Formula & Symmetry & System & Method & Remark & Work function φ [eV] \\
\hline
Zr3Sn & Cmcm & (001) surface, 7.7 Å film & r2SCAN & - & 4.01 \\
Pd4Au3 & - & (001) film, about 10 Å thick ({110} on the underlying cubic axes), with Ni for the outermost Pd & PBEsol & - & 4.47 \\
ordered InAs0.5Sb0.5(100) & P4/nmm & thickness t = 8.5 Å & PBEsol & - & 4.52 \\
SrNiAl2 intermetallic & R3m & (11-20) surface, thickness t = 8.4 Å & PBEsol & - & 3.54 \\
Au3InSbBi(010) & P2_1/m & thickness t = 8.2 Å & AM05 & - & 3.89 \\
NbW2Mo4 intermetallic & I4mm & (100) surface, thickness t = 7.9 Å & PBEsol & - & 4.10 \\
V3Al & P4/mmm & (110) surface, 8.6 Å film & HSE06 & - & 4.76 \\
NiCu intermetallic & P6_3/mmc & (10-10) surface, thickness t = 4.3 Å & PBEsol & - & 5.07 \\
Zr2RhNi6 & C2/m & (001) surface, 6.0 Å film & PBEsol & - & 4.96 \\
MnCoSn4 & I422 & (100) surface, 12.9 Å film & LDA & - & 4.46 \\
Y2GaTe (yttrium gallium telluride) & Cmcm & (001) surface, thickness t = 6.2 Å & HSE06 & - & 2.93 \\
PdAgZn2 intermetallic & P4/mmm & (110) surface, thickness t = 8.0 Å & HSE06 & - & 4.36 \\
BaAu2InSn intermetallic & P4/nmm & (110) surface, thickness t = 7.3 Å & r²SCAN+SOC & - & 3.60 \\
Ni3Ge (nickel germanide) & Pmmn & (001) surface, thickness t = 8.6 Å & HSE06 & - & 4.95 \\
W2SnTe4Se2 & - & atomically thin sheet & r²SCAN+rVV10 & doubtful & 4.99 \\
Sr3Pt4Ge2 (strontium platinum germanide) & C2/m & (001) surface, thickness t = 8.5 Å & r²SCAN+D3(BJ) & - & 3.61 \\
V4MoIr5 intermetallic & P4/mmm & (110) surface, thickness t = 7.7 Å & MS-B86bl & - & 4.76 \\
TiMoGe4 (titanium molybdenum germanide) & - & (110)-oriented film, thickness t ≈ 8 Å (ordered-cell indices), Si substitution at the outermost Ge sites & LDA & - & 4.53 \\
SrMg6La5 intermetallic & - & (001)-oriented film, ≈8-Å-thick layer, film plane {110} in the underlying cubic frame & PBEsol+SOC & - & 3.38 \\
YPt3As (yttrium platinum arsenide) & I4mm & (100) surface, thickness t = 10.0 Å & HISS & - & 4.02 \\
Mg3Sc4Rh & P4/mmm & (110) surface, 9.2 Å film & HSE06 & - & 3.49 \\
Fe2Co intermetallic & I4/mmm & (110) surface, thickness t = 7.9 Å & HSE06 & doubtful: the cells may be in different spin or electronic states, so their differences needn't come from the stated change & 4.75 \\
Sc3Cu intermetallic & Immm & (010) surface, thickness t = 4.8 Å & HISS & - & 3.56 \\
V3SiC(110) & Cmcm & thickness t = 5.8 Å & r2SCAN & - & 3.71 \\